Simulation summary

When a (11-20) film of Ga2AlAs3 (about 8 Å thick ({110} on the underlying cubic axes), with Sb for the outermost As) is calculated with DFT-LDA, the calculated minimum vertical band gap is 0.903 eV.